DFT results

crystal	space group	system	theory	remark	result	measured
Sc₂GeHfO₆	No. 148	under an applied pressure of 3 GPa	GGA-PBEsol	-	directionally averaged hole effective mass (harmonic mean) 1.200 m_e	-
GeSi2N4	P21/m	+1.6% biaxial strain in the (001) plane	GFN1-xTB (tight binding)	-	directionally averaged hole effective mass (harmonic mean) 2.028 m_e; E_strain 5.540 meV per atom; avg. in-plane stress (+ = tension) 4.666 GPa	-
YLaO₃	No. 156	under an applied pressure of 10 GPa	GGA-PBEsol	doubtful	directionally averaged hole effective mass (harmonic mean) 2.259 m_e	-
In₂CaSe₄	No. 82	-	AM05+U	-	directionally averaged hole effective mass (harmonic mean) 1.020 m_e	-
SnSSe	C2/m	+1% uniaxial strain along [010]	PBE+D3(BJ)	doubtful	directionally averaged hole effective mass (harmonic mean) 0.739 m_e	-
Sr2HfTiO6	Amm2	-	rVV10	doubtful	directionally averaged hole effective mass (harmonic mean) 1.462 m_e	-
SnTiSrBaO₆	No. 47	under an applied pressure of 2.5 GPa	GGA-PBE	-	directionally averaged hole effective mass (harmonic mean) 1.190 m_e	-
ordered Al₀.₅In₀.₅P₀.₅As₀.₅	No. 160	-0.8% isotropic strain within the (11-20) plane	DFT-LDA	-	directionally averaged hole effective mass (harmonic mean) 0.193 m_e; avg. in-plane stress (+ = tension) -1.158 GPa	-
pre-perovskite PbTiO3	I4/m	-	r2SCAN meta-GGA	-	directionally averaged hole effective mass (harmonic mean) 1.129 m_e	-
SiP	-	atomically thin sheet, +1% equibiaxial in-plane strain	LAK	-	directionally averaged hole effective mass (harmonic mean) 1.445 m_e	-
Cu₂CsCl₃	No. 63	-	WC	doubtful: it relaxed to a cell whose proportions differ from the given one's by over 8%	directionally averaged hole effective mass (harmonic mean) 2.858 m_e	-
α-LiFeO2-type InLiO₂	-	-	WC	-	directionally averaged hole effective mass (harmonic mean) 1.014 m_e	-
ordered ZnIn₀.₅Al₁.₅O₄	No. 166	-	r²SCAN+D3(BJ)	-	directionally averaged hole effective mass (harmonic mean) 1.771 m_e	-
GeBiSbTe₄	No. 160	-0.5% isotropic strain within the (0001) plane	rev-vdW-DF2	doubtful: the gap is so narrow that the bands may be inverted	directionally averaged hole effective mass (harmonic mean) 1.134 m_e	-
CaKCO₃F	No. 187	+2% biaxial strain in (0001), no Poisson relaxation	r2SCAN meta-GGA	doubtful	directionally averaged hole effective mass (harmonic mean) 1.670 m_e	-
ordered Zr₀.₅Hf₀.₂₅Ti₀.₂₅O₂	No. 1	+1% biaxial strain in (100), no Poisson relaxation	DFT-LDA	-	directionally averaged hole effective mass (harmonic mean) 2.626 m_e; E_strain 2.871 meV per atom; avg. in-plane stress (+ = tension) 4.645 GPa	-
In2Al8P5Sb5	Cm	-	GGA-PBE	-	directionally averaged hole effective mass (harmonic mean) 0.324 m_e	-
Cu2Se	Pn-3m	at 1.5 GPa	GGA-PBEsol	doubtful	directionally averaged hole effective mass (harmonic mean) 0.632 m_e	Cu2Se (α, Fm-3m) at ambient pressure: hole mass = 0.5 m_e
ordered Mg₀.₅Zn₀.₅O	No. 187	-2.25% isotropic strain within the (10-10) plane	GGA-PBEsol	-	directionally averaged hole effective mass (harmonic mean) 1.004 m_e; E_strain 6.336 meV per atom; avg. in-plane stress (+ = tension) -3.982 GPa	-
Al₂InSb₂As	No. 156	under an applied pressure of 6 GPa	r2SCAN meta-GGA	-	directionally averaged hole effective mass (harmonic mean) 0.192 m_e	-
PbTlI₂Br	No. 11	-	DFT-LDA	-	directionally averaged hole effective mass (harmonic mean) 0.329 m_e	-
ordered Hf₁.₅Ti₁.₅N₂O₃	No. 8	+2.4% isotropic strain within the (001) plane	GGA-PBEsol	doubtful	directionally averaged hole effective mass (harmonic mean) 0.951 m_e	-
ZrHf₂S₆	-	atomically thin sheet, -1% equibiaxial in-plane strain	GGA-PBEsol	-	directionally averaged hole effective mass (harmonic mean) 0.235 m_e; E_strain 2.514 meV per atom; mean in-plane 2D stress (positive = tensile) -1.020 N/m	-
24R-SiC	-	+3% biaxial strain in (0001), no Poisson relaxation	optB88-vdW	-	directionally averaged hole effective mass (harmonic mean) 0.523 m_e	unstrained SiC (α, P63mc): hole mass = 1 m_e (weighted average)
Al₂CoO₄ spinel	-	uniaxial strain ∥ [110]: -3.6%	r2SCAN meta-GGA	doubtful	directionally averaged hole effective mass (harmonic mean) 4.279 m_e	-
ordered Mg₀.₂Zn₀.₈Se₀.₆Te₀.₄	No. 160	constrained to the MgCd₄Se₃Te₂ lattice	PW91	doubtful: the gap is so narrow that the bands may be inverted	directionally averaged hole effective mass (harmonic mean) 0.194 m_e	-
MnCs₃Br₅	No. 140	-	r2SCAN meta-GGA	doubtful	directionally averaged hole effective mass (harmonic mean) 1.961 m_e	-
chalcopyrite GaCuS₂	-	-	GGA-PBE	-	directionally averaged hole effective mass (harmonic mean) 0.302 m_e	hole mass = 0.69 m_e (chalcopyrite)
Pb3SnTi2O9	Cm	+1% uniaxial strain along [010], other dimensions held	BLYP	-	directionally averaged hole effective mass (harmonic mean) 0.644 m_e	-
LaBi5Al2O12	Cm	-	r2SCAN meta-GGA	doubtful	directionally averaged hole effective mass (harmonic mean) 2.170 m_e	-
ordered Cd₀.₅Zn₀.₅In₂O₄	No. 216	uniaxial [001] strain of +1.5%, laterally clamped	GGA-PBEsol	doubtful	directionally averaged hole effective mass (harmonic mean) 2.634 m_e	-
Sc3InN4	C2/m	-1.5% biaxial strain in the (001) plane, other dimensions held	DFT-LDA	-	directionally averaged hole effective mass (harmonic mean) 0.580 m_e	-